r2SCAN on r2SCAN+rVV10 geometries gives an Ir atom (bonded to 5 C, and to 3 Ir of the surface) of intact adsorbed (1,5-cyclooctadiene)(ethylcyclopentadienyl)iridium on bare (111)-oriented iridium surface (adsorbed at an areal density of 0.63/nm²) (remark: partly dissociated, with a bond stretched by over 18%) a ground-state partial charge on Ir from Bader analysis of 0.41 e, a Q_Bader of Ir (final state, incl. core-hole charge) of 0.20 e and an adsorbate's uptake of Bader electrons in response to core ionisation (overstates the charge transfer) of 1.03.